Calculated properties

[HSE] IGZO [#10], antimony at the gallium position, Ga and Zn ordered in rows, charge +1, spin 1/2, about Cs symmetry, nucleus: In with 6 O at 2.15 to 2.27 Å, 3.78 Å from the atom with the most spin (remark: this charge is never the stable one): ¹¹⁵In nuclear quadrupole coupling constant = 210 MHz, ηQ = 0.48, spin density integrated over the atom's Voronoi cell = 0.004 electrons, Ns↑ − Ns↓ in the atom's PAW sphere = 0.002 electrons, PAW-sphere p spin population of the atom = 0.001 electrons, d contribution to the site's PAW-sphere spin magnetisation = 0.001 electrons